Calculated properties

TASK on r²SCAN+rVV10 geometries predicts that 2H-MoSe$_2$ (P63/mmc) substitutionally doped with tungsten to 6.7×10²⁰ cm⁻³ (4.17% of the molybdenum sites) (neutral dopants periodically arranged in the layered bulk, cell fixed to the undoped r2SCAN+rVV10 one, spin-orbit interaction omitted) (remark: the same calculation in HSE06 missed its lab check) has a theoretical change in the band gap on doping (between the host-like band edges) of 0.003 eV. DD-PBE0 on HSE06 geometries gives Si on Ga's site next to a vacancy of P in zinc-blende GaP (F-43m) (charge +1, spin 1/2, about Cs symmetry, nucleus: P with 1 Si at 2.29 Å and 3 Ga at 2.39 Å, 2.29 Å from the atom with the most spin) (remark: this charge is never the stable one) a net spin on the atom (in its Voronoi cell) of 0.040 electrons.